First-principles data

When V3SiN (Cmcm) is calculated with DFT-r2SCAN, the ε_2 at 3 eV excluding the intraband (Drude) term is 12 and the ε_2 at 5 eV excluding the intraband (Drude) term is 11.
We ran DFT-r2SCAN on CuScP2 (Fmm2) and found that its ε_2 at 0.5 eV excluding the intraband (Drude) term is 13, its ε_2 at 0.75 eV excluding the intraband (Drude) term is 19, its ε_2 at 1 eV excluding the intraband (Drude) term is 18, its ε_2 at 1.25 eV excluding the intraband (Drude) term is 21, its ε_2 at 1.5 eV excluding the intraband (Drude) term is 19 and its ε_2 at 2 eV excluding the intraband (Drude) term is 21.
When BaNi2Rh (R-3m) is calculated with DFT-r2SCAN, the ε_2 at 3 eV excluding the intraband (Drude) term is 11 and the ε_2 at 5 eV excluding the intraband (Drude) term is 4.7.
When In2ZnAu2 (Pmmn) is calculated with DFT-r2SCAN, the ε_2 at 0.5 eV excluding the intraband (Drude) term is 49, the ε_2 at 0.75 eV excluding the intraband (Drude) term is 35, the ε_2 at 1 eV excluding the intraband (Drude) term is 31, the ε_2 at 1.25 eV excluding the intraband (Drude) term is 32, the ε_2 at 1.5 eV excluding the intraband (Drude) term is 29 and the ε_2 at 2 eV excluding the intraband (Drude) term is 20.
When AlY2Si2 (Immm) is calculated with DFT-r2SCAN, the ε_2 at 3 eV excluding the intraband (Drude) term is 15 and the ε_2 at 5 eV excluding the intraband (Drude) term is 9.3.
We ran r2SCAN+rVV10 on CdGeBi2 (I-42d) and found that its ε_2 at 0.5 eV excluding the intraband (Drude) term is 12, its ε_2 at 0.75 eV excluding the intraband (Drude) term is 28, its ε_2 at 1 eV excluding the intraband (Drude) term is 27, its ε_2 at 1.25 eV excluding the intraband (Drude) term is 20, its ε_2 at 1.5 eV excluding the intraband (Drude) term is 15 and its ε_2 at 2 eV excluding the intraband (Drude) term is 12.
We ran DFT-r2SCAN on AgPd6Ba2B (R-3m) and found that its ε_2 at 3 eV excluding the intraband (Drude) term is 9.3 and its ε_2 at 5 eV excluding the intraband (Drude) term is 5.3.
When Mg4Ca (Immm) is calculated with DFT-r2SCAN, the ε_2 at 0.5 eV excluding the intraband (Drude) term is 68, the ε_2 at 0.75 eV excluding the intraband (Drude) term is 78, the ε_2 at 1 eV excluding the intraband (Drude) term is 34, the ε_2 at 1.25 eV excluding the intraband (Drude) term is 25, the ε_2 at 1.5 eV excluding the intraband (Drude) term is 20 and the ε_2 at 2 eV excluding the intraband (Drude) term is 13.
We ran DFT-r2SCAN on Zn6Au2Pd (C2/m) and found that its ε_2 at 3 eV excluding the intraband (Drude) term is 10 and its ε_2 at 5 eV excluding the intraband (Drude) term is 5.1.
We ran DFT-r2SCAN on In4RuMg (I4/mcm) and found that its ε_2 at 0.5 eV excluding the intraband (Drude) term is 68, its ε_2 at 0.75 eV excluding the intraband (Drude) term is 42, its ε_2 at 1 eV excluding the intraband (Drude) term is 34, its ε_2 at 1.25 eV excluding the intraband (Drude) term is 27, its ε_2 at 1.5 eV excluding the intraband (Drude) term is 24 and its ε_2 at 2 eV excluding the intraband (Drude) term is 18.
We ran DFT-r2SCAN on Sn3AuRh4La2 (P-4m2) and found that its ε_2 at 0.5 eV excluding the intraband (Drude) term is 76, its ε_2 at 0.75 eV excluding the intraband (Drude) term is 45, its ε_2 at 1 eV excluding the intraband (Drude) term is 36, its ε_2 at 1.25 eV excluding the intraband (Drude) term is 27, its ε_2 at 1.5 eV excluding the intraband (Drude) term is 20 and its ε_2 at 2 eV excluding the intraband (Drude) term is 17.
When Sn2IrRuSr (P4/nmm) is calculated with DFT-r2SCAN, the ε_2 at 0.5 eV excluding the intraband (Drude) term is 45, the ε_2 at 0.75 eV excluding the intraband (Drude) term is 32, the ε_2 at 1 eV excluding the intraband (Drude) term is 37, the ε_2 at 1.25 eV excluding the intraband (Drude) term is 25, the ε_2 at 1.5 eV excluding the intraband (Drude) term is 24 and the ε_2 at 2 eV excluding the intraband (Drude) term is 18.
We ran DFT-r2SCAN on Ga2In2Pt3 (C2/m) and found that its ε_2 at 3 eV excluding the intraband (Drude) term is 12 and its ε_2 at 5 eV excluding the intraband (Drude) term is 8.6.
When AgMgLaCa (F-43m) is calculated with DFT-r2SCAN, the ε_2 at 0.5 eV excluding the intraband (Drude) term is 88, the ε_2 at 0.75 eV excluding the intraband (Drude) term is 28, the ε_2 at 1 eV excluding the intraband (Drude) term is 20, the ε_2 at 1.25 eV excluding the intraband (Drude) term is 14, the ε_2 at 1.5 eV excluding the intraband (Drude) term is 14 and the ε_2 at 2 eV excluding the intraband (Drude) term is 10.
We ran DFT-r2SCAN on AuY2O4 (I4/mmm) and found that its ε_2 at 0.5 eV excluding the intraband (Drude) term is 0.00, its ε_2 at 0.75 eV excluding the intraband (Drude) term is 0.00, its ε_2 at 1 eV excluding the intraband (Drude) term is 0.00, its ε_2 at 1.25 eV excluding the intraband (Drude) term is 0.00, its ε_2 at 1.5 eV excluding the intraband (Drude) term is 0.00 and its ε_2 at 2 eV excluding the intraband (Drude) term is 0.03.
We ran DFT-r2SCAN on AlGaYLa (F-43m) and found that its ε_2 at 0.5 eV excluding the intraband (Drude) term is 3.0, its ε_2 at 0.75 eV excluding the intraband (Drude) term is 17, its ε_2 at 1 eV excluding the intraband (Drude) term is 27, its ε_2 at 1.25 eV excluding the intraband (Drude) term is 41, its ε_2 at 1.5 eV excluding the intraband (Drude) term is 49 and its ε_2 at 2 eV excluding the intraband (Drude) term is 27.
When GaMn4MgC2 (P-6m2) is calculated with DFT-r2SCAN, the ε_2 at 0.5 eV excluding the intraband (Drude) term is 34, the ε_2 at 0.75 eV excluding the intraband (Drude) term is 77, the ε_2 at 1 eV excluding the intraband (Drude) term is 36, the ε_2 at 1.25 eV excluding the intraband (Drude) term is 27, the ε_2 at 1.5 eV excluding the intraband (Drude) term is 25 and the ε_2 at 2 eV excluding the intraband (Drude) term is 19.
We ran DFT-r2SCAN on AgRhSr (Imma) and found that its ε_2 at 0.5 eV excluding the intraband (Drude) term is 47, its ε_2 at 0.75 eV excluding the intraband (Drude) term is 34, its ε_2 at 1 eV excluding the intraband (Drude) term is 27, its ε_2 at 1.25 eV excluding the intraband (Drude) term is 27, its ε_2 at 1.5 eV excluding the intraband (Drude) term is 24 and its ε_2 at 2 eV excluding the intraband (Drude) term is 17.
When InMg3Sr (P21/m) is calculated with DFT-r2SCAN, the ε_2 at 3 eV excluding the intraband (Drude) term is 8.3 and the ε_2 at 5 eV excluding the intraband (Drude) term is 2.1.
We ran DFT-r2SCAN on InAgSc (P-6m2) and found that its ε_2 at 0.5 eV excluding the intraband (Drude) term is 11, its ε_2 at 0.75 eV excluding the intraband (Drude) term is 7.1, its ε_2 at 1 eV excluding the intraband (Drude) term is 16, its ε_2 at 1.25 eV excluding the intraband (Drude) term is 23, its ε_2 at 1.5 eV excluding the intraband (Drude) term is 36 and its ε_2 at 2 eV excluding the intraband (Drude) term is 15.
When Au2AgCu2Pd2 (C2/m) is calculated with DFT-r2SCAN, the ε_2 at 3 eV excluding the intraband (Drude) term is 9.4 and the ε_2 at 5 eV excluding the intraband (Drude) term is 4.8.
When NiMg3Si3 (C2/m) is calculated with DFT-r2SCAN, the ε_2 at 0.5 eV excluding the intraband (Drude) term is 38, the ε_2 at 0.75 eV excluding the intraband (Drude) term is 21, the ε_2 at 1 eV excluding the intraband (Drude) term is 19, the ε_2 at 1.25 eV excluding the intraband (Drude) term is 16, the ε_2 at 1.5 eV excluding the intraband (Drude) term is 14 and the ε_2 at 2 eV excluding the intraband (Drude) term is 15.
We ran DFT-r2SCAN on Ir2RhTi3 (P4/mmm) and found that its ε_2 at 0.5 eV excluding the intraband (Drude) term is 29, its ε_2 at 0.75 eV excluding the intraband (Drude) term is 17, its ε_2 at 1 eV excluding the intraband (Drude) term is 19, its ε_2 at 1.25 eV excluding the intraband (Drude) term is 20, its ε_2 at 1.5 eV excluding the intraband (Drude) term is 26 and its ε_2 at 2 eV excluding the intraband (Drude) term is 24.
When Sn4Zn3AgCa2 (P-4m2) is calculated with DFT-r2SCAN, the ε_2 at 3 eV excluding the intraband (Drude) term is 21 and the ε_2 at 5 eV excluding the intraband (Drude) term is 5.1.
When Hf6SiBi2 (P-62m) is calculated with DFT-r2SCAN, the ε_2 at 0.5 eV excluding the intraband (Drude) term is 27, the ε_2 at 0.75 eV excluding the intraband (Drude) term is 35, the ε_2 at 1 eV excluding the intraband (Drude) term is 30, the ε_2 at 1.25 eV excluding the intraband (Drude) term is 28, the ε_2 at 1.5 eV excluding the intraband (Drude) term is 30 and the ε_2 at 2 eV excluding the intraband (Drude) term is 30.
We ran DFT-r2SCAN on Zn2Sr3 (P4/mbm) and found that its ε_2 at 3 eV excluding the intraband (Drude) term is 1.8 and its ε_2 at 5 eV excluding the intraband (Drude) term is 2.5.
When Ru4TaZr5 (P4/mmm) is calculated with DFT-r2SCAN, the ε_2 at 0.5 eV excluding the intraband (Drude) term is 52, the ε_2 at 0.75 eV excluding the intraband (Drude) term is 44, the ε_2 at 1 eV excluding the intraband (Drude) term is 34, the ε_2 at 1.25 eV excluding the intraband (Drude) term is 34, the ε_2 at 1.5 eV excluding the intraband (Drude) term is 27 and the ε_2 at 2 eV excluding the intraband (Drude) term is 23.
We ran DFT-r2SCAN on NbV2C2 (R-3m) and found that its ε_2 at 3 eV excluding the intraband (Drude) term is 16 and its ε_2 at 5 eV excluding the intraband (Drude) term is 11.
When Sr2Au3Al4Ge (P-4m2) is calculated with DFT-r2SCAN, the ε_2 at 0.5 eV excluding the intraband (Drude) term is 79, the ε_2 at 0.75 eV excluding the intraband (Drude) term is 45, the ε_2 at 1 eV excluding the intraband (Drude) term is 37, the ε_2 at 1.25 eV excluding the intraband (Drude) term is 30, the ε_2 at 1.5 eV excluding the intraband (Drude) term is 20 and the ε_2 at 2 eV excluding the intraband (Drude) term is 13.
We ran DFT-r2SCAN on Pt4Sb (Imma) and found that its ε_2 at 3 eV excluding the intraband (Drude) term is 19 and its ε_2 at 5 eV excluding the intraband (Drude) term is 8.5.
When CsAu3Si (C2/m) is calculated with DFT-r2SCAN, the ε_2 at 3 eV excluding the intraband (Drude) term is 9.6 and the ε_2 at 5 eV excluding the intraband (Drude) term is 4.6.
We ran DFT-r2SCAN on Ti2ScN3 (Immm) and found that its ε_2 at 0.5 eV excluding the intraband (Drude) term is 22, its ε_2 at 0.75 eV excluding the intraband (Drude) term is 32, its ε_2 at 1 eV excluding the intraband (Drude) term is 7.8, its ε_2 at 1.25 eV excluding the intraband (Drude) term is 3.5, its ε_2 at 1.5 eV excluding the intraband (Drude) term is 2.1 and its ε_2 at 2 eV excluding the intraband (Drude) term is 1.2.